DFT results

Within PBE+D3(BJ), TiSnS2Se2 (P2/m) is found to have an average spacing between neighboring layers of 5.687 angstrom.
A 2D sheet of BiTaS4 (Cm) (3 layers) was studied in PBE+D3(BJ) (remark: doubtful: the cells may differ in a second way, such as a distortion that only some of them made, so their differences needn't come from the stated change), where its average spacing between neighboring layers equals 5.891 angstrom.
AlNbN2Br2 (Pm) was studied in PBE+D3(BJ), where its average spacing between neighboring layers equals 5.612 angstrom.
Within PBE+D3(BJ), Sn4Se3S5 (Cm) is found to have an average spacing between neighboring layers of 5.900 angstrom.
Within r2SCAN+rVV10, Sn2SeTe (P21/m) is found to have an average spacing between neighboring layers of 5.981 angstrom.
W2MoS5Se (Cm) was studied in PBE+D3(BJ), where its average spacing between neighboring layers equals 6.084 angstrom.
VSnSe4 (P2/m) was studied in PBE+D3(BJ), where its average spacing between neighboring layers equals 5.682 angstrom.
Within PBE+D3(BJ), Hf2ZrSe5Te (Cm) is found to have an average spacing between neighboring layers of 6.204 angstrom.
Within PBE+D3(BJ), W2MoS6 (Cm) is found to have an average spacing between neighboring layers of 6.016 angstrom.
AgBP2S6 (C2) was studied in rVV10, where its average spacing between neighboring layers equals 6.373 angstrom.
Within PBE+D3(BJ), a 2D sheet of CuSnO2 (P4mm) (3 layers) (remark: doubtful) is found to have an average spacing between neighboring layers of 4.349 angstrom.
Within PBE+D3(BJ), TiSnSe4 (C2/m) is found to have an average spacing between neighboring layers of 5.801 angstrom.
Within PBE+D3(BJ), HfZr2S6 (C2/m) is found to have an average spacing between neighboring layers of 5.720 angstrom.
Within PBE+D3(BJ), BiSbS3 (Cm) is found to have an average spacing between neighboring layers of 8.841 angstrom.
NbW3S4Se4 (Cm) was studied in r2SCAN+D3(BJ), where its average spacing between neighboring layers equals 6.294 angstrom.
TaMoO4 (Pm) was studied in rev-vdW-DF2, where its average spacing between neighboring layers equals 4.913 angstrom.
ZrSnS2Se2 (Pm) was studied in PBE+D3(BJ), where its average spacing between neighboring layers equals 5.941 angstrom.
Within PBE+D3(BJ), InTaS2Se2 (Pm) is found to have an average spacing between neighboring layers of 5.820 angstrom.
HfMoS4 (Pm) was studied in PBE+D3(BJ), where its average spacing between neighboring layers equals 5.858 angstrom.
Within r2SCAN+D3(BJ), Sn2SSe3 (Cm) is found to have an average spacing between neighboring layers of 6.170 angstrom.
Within PBE+D3(BJ), Mo3SSe4Te (Cm) is found to have an average spacing between neighboring layers of 6.399 angstrom.
BiAsN2F2 (C2/c) was studied in PBE+D3(BJ), where its average spacing between neighboring layers equals 6.081 angstrom.
Within PBE+D3(BJ), WSSe (Cm) is found to have an average spacing between neighboring layers of 6.256 angstrom.
InSb2Se4Br (C2/m) was studied in PBE+D3(BJ), where its average spacing between neighboring layers equals 5.885 angstrom.
Within r2SCAN+D3(BJ), TaMo3Se8 (Cm) is found to have an average spacing between neighboring layers of 6.385 angstrom.
Within PBE+D3(BJ), HfVSe2Te2 (Pm) is found to have an average spacing between neighboring layers of 6.287 angstrom.
Within PBE+D3(BJ), WVS4 (C2/m) is found to have an average spacing between neighboring layers of 5.902 angstrom.
CoC2N2S2 (C2/m) was studied in r2SCAN+rVV10, where its average spacing between neighboring layers equals 5.702 angstrom.
Ta2PdS6 (C2/m) was studied in PBE+D3(BJ), where its average spacing between neighboring layers equals 5.690 angstrom.
antimony oxysulfide (Sb2OS2) (C2/m) was studied in r2SCAN+D3(BJ), where its average spacing between neighboring layers equals 5.353 angstrom.
HfTiGe2Te8 (Cm) was studied in rVV10, where its average spacing between neighboring layers equals 8.091 angstrom.
Within PBE+D3(BJ), TiSn2S6 (C2/m) is found to have an average spacing between neighboring layers of 5.707 angstrom.